At the HISS level, TiPtTe4 (space group P-3m1) shows a density of states within about 0.4 eV of the Fermi level of 0.238 states/eV per atom.

According to HSE, a Ta substitutional on vanadium (next to 2 Ti, 3 V and 9 W) in Ti2V5W5 (space group P3m1) (substituted fraction x = 1/15) has a density of states within about 0.4 eV of the Fermi level of 0.882 states/eV per atom.

According to N12, a Nb substitutional on Co in cubic Laves phase TiCo2 (substituted fraction x = 1/16) has a density of states within about 0.4 eV of the Fermi level of 1.425 states/eV per atom.

According to MS-B86bl, neutral In on the Sc site (12-fold site) in Sc5InAl2 (space group I4/mcm) (32-site supercell) has a density of states within about 0.4 eV of the Fermi level of 0.938 states/eV per atom.